First-principles data

Within r²SCAN, an extra Sc atom in amorphous sp²-bonded BN (charge +3, mean over cells' lowest sites) (remark: the glass is a bond-switching model) is found to have a Bader effective charge of Sc, positive for electron loss of 1.99 e and a net spin moment of 0.0 μB.